{"compound": "gaseous Hf(NEtMe)4⁻", "system": "doublet, anion of: tetrakis(ethylmethylamido)hafnium (TEMAH)", "method": "ωB97X-D3(BJ)", "remark": "more diffuse functions might bind the anion more; the ion is at best metastable", "zero-point vibrational energy [eV]": 11.869}
{"compound": "alpha-Al2O3", "space_group": "R-3c", "system": "C on O's site next to N on O's site, charge 0, spin 1/2, about C1 symmetry, nucleus: Al with 5 O at 1.84 to 2.01 Å and 1 N at 1.92 Å, 2.81 Å from the atom with the most spin", "method": "PBEsol on HSE06 geometries", "remark": "the isotropic part lacks core polarization", "²⁷Al isotropic hyperfine coupling constant [MHz]": 70.8, "axial part b of the aluminum-27 hyperfine interaction (A∥ = A_iso + 2b) [MHz]": 4.21}
{"compound": "gaseous W(CO)3(PH3)", "system": "name: tricarbonyl(phosphine)tungsten", "method": "binary-encounter-Bethe (BEB) theory on Hartree-Fock orbitals with an ωB97M-V threshold", "remark": "not checked against measurements; Hartree-Fock's electronic state may differ from DFT's", "electron-impact total ionization cross section (TICS) at 50 eV [Å²]": 17.5, "electron-impact total ionization cross section (TICS) at 70 eV [Å²]": 18.6, "electron-impact total ionization cross section (TICS) at 100 eV [Å²]": 18.3, "electron-impact total ionization cross section (TICS) at 200 eV [Å²]": 14.8, "electron-impact total ionization cross section (TICS) at 500 eV [Å²]": 8.84, "electron-impact total ionization cross section (TICS) at 1000 eV [Å²]": 5.41}
{"compound": "amorphous gallium zinc oxide (Ga:Zn = 1:5 in atomic ratio) with interstitial hydrogen", "system": "150-atom model no. 7", "method": "HSE06 (relaxed in HSE06) + transition-state theory with r²SCAN prefactors", "remark": "a learned potential made the glass; the activation energy is too high, to judge by measurements", "log10 D (cm²/s) at 100 °C, q = +1": -19.2, "log10 D (cm²/s) at 200 °C, q = +1": -15.4, "log10 D (cm²/s) at 300 °C, q = +1": -12.9, "log10 D (cm²/s) at 400 °C, q = +1": -11.1}
{"compound": "bare Ru(0001) slab", "system": "reaction C2H3O2* + H2 → AcOH + H* at a full inhibitor layer of acetic acid (bound by AcOH → C2H3O2* + ½ H2; 7.6 per nm²), supercell area 1.57 nm², p_gas = 10 Pa", "method": "transition-state theory on rev-vdW-DF2//r²SCAN+rVV10", "remark": "r2SCAN+rVV10 missed its lab check on layers' densities and losses", "log10 of the backward rate constant (s⁻¹) at 250 °C": 8.9, "log10 of the reactive sticking coefficient at 250 °C": -16.6}
{"compound": "gas-phase reaction BH2Me → BH2 + Me", "method": "a collision-limit estimate on ωB97M(2)//PBE0-D3(BJ)", "remark": "not checked against measurements", "maximum possible log10 k∞ at 200 °C, k∞ in s⁻¹": -31.6, "maximum possible log10 k∞ at 300 °C, k∞ in s⁻¹": -23.0, "maximum possible log10 k∞ at 400 °C, k∞ in s⁻¹": -17.0}
{"compound": "Mo(321) with adsorbed Al(CH3)2Cl", "method": "rev-vdW-DF2", "remark": "this method missed its lab check; some starts fell apart, so it may be short-lived", "adsorbate binding energy (negative = attractive) [eV]": -2.74, "ΔE_form (ref. Al(s), CH4(g), HCl(g), H2(g)) [eV]": -2.60}
{"compound": "amorphous SiBCN with 8% H (modelled as Si28B24N54C8H10)", "system": "reaction B-C + NH3 → B-NH2 + H-C of one molecule with one B-C bond, at one 1.72 Å bond picked for a low transition state, with the attacked B bonded to 1 N and 2 C, and the leaving C to 4 B at angles of 87°, 109° and 119° to the bond", "method": "r²SCAN on r²SCAN+rVV10 geometries", "remark": "barely checked against measurements; the glass is a bond-switching model; this glass's gap and easiest reactions may be those of defects; probably about 0.2 eV too low, to judge by coupled cluster on molecules", "relative TS energy ΔETS (w.r.t. the gas-phase reactant and guest-free glass) [eV]": 0.01, "activation energy relative to the molecule's lowest-energy state next to the bond [eV]": 1.04}
{"compound": "near-interface hydrogen interstitial in SiO2/4H-SiC(1-100)", "system": "distance to interface 2 = 5.6 Å, in a-SiO2, CN(O) = 1 at q = +1, CN(Si) = 1 at q = -1", "method": "TASK", "remark": "one site in one model; the H stays a proton, with its electrons on the stack's own atoms; the same calculation in HSE06 missed its lab check", "effective correlation energy U for defect charge q = 0 [eV]": -0.86}
{"compound": "wurtzite zinc(II) oxide", "space_group": "#186", "system": "complex of Si at the Zn position and Mg at the Zn position, charge +2, atom: O with 1 Si at 1.67 Å, 1 Mg at 2.06 Å and 2 Zn at 2.15 Å, 1.7 Å from the defect", "method": "HSE06 ΔSCF on r²SCAN geometries", "remark": "such values missed their lab check", "change in oxygen 1s binding energy from its perfect-crystal value [eV]": 2.31}
{"compound": "ZrO2:Mg (Pca2₁, 3.12% cation-site substitution, 1.56% of O sites vacant for charge balance)", "system": "ε_biax = -3%, (111) film, one Zr31MgO63 SQS, monodomain, axes: 1 long, 3 along P (P = 0 in fluorite)", "method": "r²SCAN+rVV10", "remark": "not checked against measurements", "elastic stiffness coefficient c44 (Voigt notation) [GPa]": 84, "elastic stiffness coefficient c55 (Voigt notation) [GPa]": 90, "elastic stiffness coefficient c66 (Voigt notation) [GPa]": 123}
{"compound": "HF-promoted Si–N hydrolysis of the silicon nitride model cluster SiF3-NHSiH3 in water", "system": "1 M etchant, 3 more waters treated explicitly, associative channel", "method": "LC-ωPBE-D3(BJ)/SMD//B3LYP-D4", "remark": "this method missed its lab check; no saddle was found, so a constrained structure stands in for it", "ΔG‡ for Si-N bond cleavage via TS3 measured from the separated reactants at 25 °C [kJ mol⁻¹]": 6.4}